Formula	Symmetry	Case	Method	Density of states within about 0.2 eV of the Fermi energy [states/eV per atom]
rhombohedral B₂NAs	R3m	in the B₂NP lattice	RPBE	0.076